Calculated properties

Crystal, Symmetry, System, Functional, Remark, Result
"heavily manganese-doped 3C-SiC (F-43m, doping concentration 1.5×10²¹ cm⁻³, 3.12% C-site substitution)", -, "neutral dopant array, unrelaxed cell (undoped r2SCAN lattice), site symmetry m, SOC off", HSE06 on r²SCAN geometries, "not checked against measurements; another form is close in energy, and other methods may prefer it", "average energy of the lowest minority-spin Mn d-like level in the conduction band referenced to the VBM 3.99 eV; bottom of the lowest minority-spin Mn d level in the conduction band, above the valence band edge 3.85 eV; maximum energy of the lowest minority-spin Mn d-like conduction-band resonance above E_VBM 4.14 eV; percent occupancy of the lowest minority-spin Mn d resonant level in the conduction band 0.0 %; Mn weight of the lowest minority-spin Mn d level in the conduction band 45 %"
beta-gallium oxide, -, "C_{O}-Zn_{Ga} associate, charge +3, on the O site with 3 Ga at 1.84 to 1.94 Å and the Ga site with 4 O at 1.84 to 1.87 Å, atom: O with 1 C at 1.29 Å and 1 Ga at 2.12 Å, 1.3 Å from the defect", r²SCAN ΔSCF, such values missed their lab check, "oxygen 1s core-electron binding energy minus its value at the same site in the defect-free lattice 2.73 eV; O 1s binding energy minus its site-averaged value in the defect-free lattice 2.83 eV; initial-state term of ΔEB(O 1s) (defective minus perfect crystal, same site) 2.25 eV; final-state term of the O 1s CLS (referenced to the equivalent site in the defect-free bulk) 0.48 eV"
an O vacancy holding one H in amorphous In-Nb oxide (In:Nb = 5:1), -, "mean over sites, Fermi level at the conduction band minimum, against ½O2 and ½H2", HSE06 (relaxed in HSE06), "a learned potential made the glass; not checked against measurements; single trapped electrons weren't searched, and may be lower in hybrids; some of its traps are shallow in r2SCAN, and may ionise in a larger cell", E_f (q = -1) 4.37 eV
tetragonal ZrSiO4 (zirconium silicate), "I41/amd, no. 141", "V_{O}-V_{O} associate, charge -3, spin 1/2, about C1 symmetry, nucleus: Si with 3 O at 1.70 to 1.73 Å, 2.75 Å from the atom with the most spin", PBEsol on HSE06 geometries, -, site spin magnetisation (Voronoi-cell integration) 0.087 electrons
a Ga dangling bond (backed by three N) with added NH2 near the interface of Al2SiO5 on GaN(0001), -, "0.8 Å into the GaN from interface 1, the Ga face, (0001), of GaN against Al2SiO5", DFT-r2SCAN, one site in one model; a lower structure may be missing; the passivant also bonds to other atoms; its depth differs with its charge; the same calculation in HSE06 missed its lab check, "E(+2/0) − EV, with EV of GaN 0.15 eV"
vapor-phase SiF2 insertion into a bond of Sn(CH3)4 producing Sn(SiF2CH3)(CH3)3, -, -, transition-state theory with Eckart tunneling on ωB97M-V//ωB97X-D3(BJ), this method missed its lab check on rates; may be far slower at low pressure, decadic logarithm of the reaction rate constant in cm³ per molecule per second at 100 °C in the high-pressure limit -26.7; decadic logarithm of the reaction rate constant in cm³ per molecule per second at 200 °C in the high-pressure limit -24.0; decadic logarithm of the reaction rate constant in cm³ per molecule per second at 300 °C in the high-pressure limit -22.3; decadic logarithm of the reaction rate constant in cm³ per molecule per second at 400 °C in the high-pressure limit -21.0
Si_1 on clean InAs(110), -, -, transition-state theory on PBEsol with r²SCAN+rVV10's prefactor, "the same calculation in r2SCAN+rVV10 missed its lab check on barriers; the adatom is metastable, as it's lower once it enters or rearranges the surface", "k_hop,2 per path, second-easiest direction (T = 25 °C) 0.00075 s⁻¹; k_hop,2 per path, second-easiest direction (T = 100 °C) 1.4 s⁻¹; k_hop,2 per path, second-easiest direction (T = 250 °C) 7500 s⁻¹; k_hop,2 per path, second-easiest direction (T = 400 °C) 890000 s⁻¹"
Ta at the Ir(111)/TiN(111) coincidence interface with N-terminated TiN, -, "areal solute density 1/1.02 nm⁻², commensurate 16:13 surface cells, θ = 13.9°, ε(TiN) = 0.8%, 0.8%", RPBE, "not checked against measurements; an idealized interface, with no sites tried inside the TiN", min E_seg vs. substitutional solute in bulk Ir (E_seg < 0: segregation favored) -1.03 eV
Si, Fd-3m, "Ru on Si's site at the perfect 60° dislocation, Burgers vector 1/2⟨110⟩, line along ⟨110⟩, glide plane (111), core structure: glide set, with a 5/7 ring and its core atoms paired along the line, one defect per 15.4 Å of line", dielectric-dependent r²SCAN hybrid on r²SCAN geometries, the same calculation in r2SCAN missed its lab check, "Eb to the dislocation (q = 0, Eb > 0 attractive) 0.69 eV"
surface reaction Ru(dmpd)2* -> Ru(CH3C(CH2)CHC(CH2)CH2)(dmpd)* + H* over the (10-15) facet of Ru precovered with 5.9 NH per nm², -, "1.69 nm² cell, dmpd: 2,4-dimethylpentadienyl", RPBE//rev-vdW-DF2, "the layer rearranges into a higher form than its reference, and a lower one may exist; the search may have missed a lower arrangement of the layer", "apparent activation barrier, referenced to the gas-phase reactant 2.41 eV; transition-state destabilisation relative to the clean surface, both energies referenced to the gas (positive = less stable) 3.07 eV"
tetragonal AlN2Ti, "I41/amd, no. 141", "He bound to the Al vacancy, He with 6×N and 4×Al neighbours, one Ti shifted from its own site to an Al site", DFT-r2SCAN, "rough, from a coarse k-mesh", V_rel 1.5 Å^3
alpha-cristobalite SiO2 (101) surface carrying 4.9 × 10¹⁴ single silanols/cm², -, "band of the O-H stretch of hydrogen-bonded OH bonded to Si (the higher in wavenumber of 2 such; one mode per cell) at the reacting site after the step O-H* + RuCpEt(CO)2 → O-Ru(C5H5)(CO)2* + C2H6, cell area 1.6 nm²", DFT-PBEsol, the product may have lower forms, mean bond length ⟨r⟩ of the stretching bonds 0.990 Å
c-indium oxide, -, "Se_{O} center, spin magnetic moments of 0 and 1 μB in charge states +4 and +3, respectively", HISS, it has rearranged away from the named sites; one charge is never the lowest (negative U); this method missed its lab check, charge-state transition level (+4/+3) referenced to the VBM 2.60 eV; charge-state transition level (+4/+3) under the CBM 0.94 eV
"the aqueous conversion of [Ti(C6H6O7)(OH)(H2O)2] (distorted octahedral, doublet, ligand bound by 1 alcohol OH and 2 carboxyl O, protonated at carboxyl O and coordinated alcohol O) to [Ti(C6H5O7)(H2O)3] (octahedral, doublet, ligand bound by 1 alcohol O and 2 carboxyl O, protonated at carboxyl O)", -, "balanced by liquid water; ligand, in any protonation state: citrate", LC-ωPBE-D3(BJ)/SMD//B3LYP-D4 with no outer waters, not checked against measurements, standard Gibbs free energy change at 25 °C -4.2 kJ mol⁻¹
Si dangling bond back-bonded to three C atoms near the Al2O3/4H-SiC(0001) interface, -, "0.9 Å into the 4H-SiC from interface 1, the Si face, (0001), of 4H-SiC against Al2O3, total charge +1, reaction: Si-H → bare Si + H in a nearby bond", DFT-HSE06, one path at one site in one model; the end is hardly a minimum; this method missed its lab check, energy of the final state relative to the neutral passivated site alone and a hole at the valence edge of 4H-SiC 2.11 eV
amorphous Ga-Zn mixed oxide with a molar Ga-to-Zn ratio of 1:1, -, "O atom (bonded to 1 Ga and 3 Zn; 3.74 Å from the defect) at interstitial H (charge +1; as a hydroxyl; nearest metals Ga at 2.3 Å, Zn at 2.4 Å, Zn at 2.5 Å, Ga at 2.7 Å and Ga at 2.8 Å)", LAK on r²SCAN geometries, such values missed their lab check; a learned potential made the glass, ¹⁷O quadrupole coupling C_Q (eQV_zz/h) 1.09 MHz
cubic Y2O3, Ia-3, "Cu on Y's site, charge 0, spin 1, on the Y site with 6 O at a mean 2.28 Å, about S6 symmetry, nucleus: Y with 6 O at 2.24 to 2.33 Å, 3.97 Å from the atom with the most spin, mean of 6 alike", DD-PBE0 on HSE06 geometries, -, site spin magnetisation (Voronoi-cell integration) 0.002 electrons
InAl3As4, P-43m, "B on Al's site, an ordered alloy", DFT-r2SCAN, -, Bader charge on B for defect charge state q = 0 0.27 e
reaction Ir(hfac)(CO)2* + H* → Ir(CO)2* + Hhfac* on Ir(100), -, "Hhfac: hexafluoroacetylacetone (enol), hfac: hexafluoroacetylacetonate", optB88-vdW//rev-vdW-DF2, "the same calculation in rev-vdW-DF2 missed its lab check; the saddle is only one stage's, and another may be higher; the barrier may be too low, as DFT didn't follow the whole path; DFT didn't follow the whole path", activation barrier from reactants adsorbed at infinite separation 0.91 eV
gas-phase reaction Mo(CO)5(NMe3) → Mo(CO)4(NMe3) + CO, -, -, a collision-limit estimate on ωB97M-V//PBE0-D3(BJ), not checked against measurements, log10 of the upper-bound first-order rate constant (s⁻¹) in the high-pressure limit at 200 °C 2.8
R3m phase of InGaZnO4 with strontium impurities occupying 6.25% of the zinc lattice sites (7.7×10²⁰ per cm³), -, "crystalline, Ga and Zn in distinct layers, ordered neutral dopants, lattice constants fixed at pristine r2SCAN values, dopant site symmetry m, SOC neglected", DFT-r2SCAN, not checked against measurements, cell volume times rms matrix element of the dopant potential between conduction states separated by 0.60 Å⁻¹ and lying 1.09 eV from the band edge 25 eV Å³
"β-Si3N4(0001) carrying 6.0 nm⁻² NH2 and 6.0 nm⁻² NH, NH2-to-Cl exchanged at 6.0 nm⁻²", -, "one impact of a neutral 25 eV Ar atom, normal impact, in-plane distance from the aim point 0.08 Å for H (height 0.7 Å) and 0.49 Å for N (depth 0.1 Å), sample at 0 K, depths referenced to the topmost host atom, negative outward", r²SCAN molecular dynamics, "one trajectory, not a mean", projectile dNN (t = 35.9 fs) 1.85 Å; projectile dNN (t = 44.3 fs) 2.14 Å; projectile dNN (t = 87.8 fs) 2.46 Å; projectile dNN (t = 123.7 fs) 2.32 Å; projectile dNN (t = 169.5 fs) 2.96 Å; projectile dNN (t = 199.6 fs) 3.78 Å
TiN(111) surface with a complete O layer in place of the next N layer and H on a third of the O atoms, -, "gain peak (mostly the antisymmetric C-H stretch of CH3 bonded to Si) in the infrared difference spectrum (after less before, reacting groups only, field normal to the surface, 20 cm-1 line width) of the step O-H* + SiMe3(NMe2) → O-SiMe3* + HNMe2, cell area 0.9 nm²", r²SCAN+rVV10, not checked against measurements; an idealized termination; the product may have lower forms, height-matched single-line IR intensity gained per simulation cell 6.0 km/mol
wurtzite AlN, P63mc, "Ca on Al's site next to Si on Al's site, charge +1, spin 1/2, about C1 symmetry, nucleus: Ca with 5 N at 2.17 to 2.88 Å, part of the defect, 2.22 Å from the atom with the most spin", r²SCAN on HSE06 geometries, -, quadrupole coupling constant e²qQ/h of ⁴³Ca -2.95 MHz; site spin magnetisation (Voronoi-cell integration) 0.047 electrons
"fluorinated ZnO(10-10) surface of wurtzite, 11.9 F per nm²", -, "O atom (bonded to H and C; donating an H bond to O) of intact adsorbed acetic acid, 0.75 nm⁻² coverage", r²SCAN ΔSCF on r²SCAN+rVV10 geometries, "not checked against measurements; the surface is metastable, as it has a lower form", ΔEB(O 1s) referenced to gas-phase AcOH (O bonded to H and C) -0.75 eV; ΔEIS(O 1s) relative to O bonded to H and C in gaseous AcOH 1.12 eV; final-state contribution to the O 1s core-level shift vs. gas-phase AcOH O bonded to H and C -1.87 eV
HfSiO4, I41/amd, "B on Si's site next to Si on Hf's site, in its lowest form at each charge", DFT-r2SCAN, not checked against measurements, "Ω_rel for q = -2 with EF at the valence-band maximum -2.8 Å^3; V_rel (q = -2, EF = CBM) -10.7 Å^3"
CH3N* → CH3* + N* on θ-CuAl2(101) (Al/Cu-terminated), -, -, rev-vdW-DF2, -, "r(C···N) of the scissile bond in the transition structure 2.05 Å; rigid-slab imaginary frequency at the first-order saddle point, given as a positive number 679 1/cm; net adsorbate charge at the transition state from Bader analysis -2.18 e; zero-point vibrational energy correction to the forward reaction barrier -0.13 eV"
electron-impact ion-pair formation from gas-phase HfCl3(NSi2H6) yielding HfCl3⁻ and rearranged NSi2H6⁺, -, -, CCSD(T)//ωB97X-D3(BJ), not checked against measurements, 0 K thermochemical limit for the reaction 9.39 eV
"barium-doped ZrO2, antipolar orthorhombic phase (Pbca), 6.25% of cation sites doped, 3.12% of oxygen sites vacant as compensation", -, "on a (111) polar-phase template at -2% epitaxial strain, in its own energetically favored orientation, one Zr30Ba2O62 quasirandom configuration", r²SCAN+rVV10, -, cell volume per cation 33.78 Å^3; mean biaxial stress (tension positive) -5.6 GPa
a-In–Ga–Zn–O with cation ratio In:Ga:Zn = 2:3:1, -, "O atom (bonded to 2 In and 2 Zn at 1.90 to 2.23 Å), melt-quench model no. 6, without defects", DFT-r2SCAN, such values missed their lab check; a learned potential made the glass, ¹⁷O quadrupole coupling C_Q (eQV_zz/h) -1.75 MHz; quadrupolar asymmetry 0.50
amorphous In-Ga-Zn oxide (In:Ga:Zn = 3:2:1), -, "O atom (neighbours In at 2.02 Å (which has 4 O), In at 2.09 Å (5 O), In at 2.16 Å (5 O); 2.61 Å from the defect) at an O vacancy (charge 0; the missing O was bonded to 1 In, 1 Ga and 1 Zn; nearest metals Zn at 1.6 Å, Ga at 1.6 Å, In at 2.2 Å, Ga at 3.2 Å and Ga at 3.7 Å)", r²SCAN ΔSCF, not checked against measurements; a learned potential made the glass, ΔBE(O 1s) relative to the O mean in the defect-free film -0.14 eV
ZB indium phosphide, -, "Sr_{In} center, charge state -1, free-carrier scattering neglected", PBEsol (partly with r²SCAN force constants) + T-matrix and Boltzmann transport, the same calculation in r2SCAN missed its lab check on dopants that give free carriers; the defect's scattering is probably a little low, defect density required to reduce the lattice thermal conductivity by 10% at 300 K 1.1e+18 cm⁻³; defect density required to reduce the lattice thermal conductivity by 50% at 300 K 2.8e+19 cm⁻³